At the PET-OMAD-S (machine-learned potential) level, Pb4Te2SeS (Cm) (remark: without LO-TO splitting) shows a top optical phonon of 178 cm⁻¹.
At the DFT-PBEsol level, tetragonal LiFeAs (P4/nmm) shows a net moment of 0.00 μB per atom.
According to PBE+U, hexagonal CsNiZn₃F₉ (P-6c2) has an energy of formation of -2.60 eV per atom.
At the PET-OMAD-S (machine-learned potential) level, rock-salt YAs (Fm-3m) (remark: without LO-TO splitting) shows a top optical phonon of 182 cm⁻¹.
At the DFT-PBEsol level, tetragonal MgCdS₂ (I-42d) shows a static permittivity of 7.9.
According to DFT-r2SCAN, monoclinic ZrTiSe₄ (P2/m) (+0.5% biaxial strain in the (100) plane) has a computed band gap of 0.00 eV.
According to PET-MAD-S 1.6+D3(BJ) (machine-learned potential), Ga4SeS3 (P3m1) (+1.5% biaxial strain in the (0001) plane) has an energy relative to the unstrained cell of 4.337 meV/atom and a mean in-plane stress, positive in tension of 2.011 GPa.
According to PBE+D3(BJ), trigonal VSnSe₄ (P-3m1) (spins alternating (0001) planes) has a volume of 22.4 Å³ per atom.
According to r²SCAN+D3(BJ), BiSbTe3 (P3m1) (+4.5% uniaxial strain along [11-20]) has an energy relative to the unstrained cell of 10.50 meV/atom and a uniaxial stress, positive in tension of 2.188 GPa.
At the DFT-PBE level, orthorhombic Ag₆GaBi (Pmm2) (-2.25% biaxial strain in the (001) plane) (remark: doubtful) shows an energy relative to the unstrained cell of 5.750 meV/atom.
According to GFN1-xTB (tight binding), cubic Ga₄AsN₃ (P-43m) has a bulk modulus of 84 GPa.
According to DFT (LDA), orthorhombic MnCoPdNi (Pmm2) (+2% biaxial strain in the (010) plane, other dimensions held) has a net moment of 1.51 μB per atom.
According to PET-OMAD-S (machine-learned potential), monoclinic In₄Ga₂Sb₃As₃ (Cm) has an elastic Debye temperature of 219.8 K.
At the optB88-vdW level, tetragonal SrNbO₃ (P4/mbm) (+1.6% uniaxial strain along [001]) shows a density of states within about 0.2 eV of the Fermi level of 0.256 states/eV per atom.
According to DFT-PBEsol, orthorhombic TiGeO₄ (Cmmm) has a lattice constant a of 6.403 Å, a lattice constant b of 6.429 Å, a lattice constant c of 2.894 Å, a density of 5.144 g/cm³, a mean distance to the nearest neighbour of 1.912 Å and a shortest distance from O to its first shell of neighbours of 1.898 Å.
According to PBE+D3(BJ), NbMo3S8 (Imm2) (+2.4% biaxial strain in the (010) plane, other dimensions held) has a computed band gap of 0.00 eV.